Compound, System, Method, Remark, Core-level In 3d binding-energy shift (relative to its element's mean in the defect-free film) [eV]
"a-InGaZnO4 (low density, 5.24 g/cc)", "In atom (with a share of the trapped electrons; neighbours O at 2.16, 2.19, 2.35 and 2.44 Å; nearest metal In at 2.97 Å; 4.5 Å from the defect) at interstitial H (charge -1; as a hydroxyl; nearest metals Zn at 2.5 Å, In at 2.7 Å, Zn at 2.7 Å, Ga at 3.0 Å and Zn at 3.2 Å)", LAK ΔSCF on r2SCAN geometries, "not checked against measurements; a learned potential made the glass; metals trap two of the electrons, and in HSE06 such forms are almost never as stable as charge +1; includes a lasting rearrangement of the glass; without the cell's charged background, about 0.2 eV higher per unit of positive charge", -0.61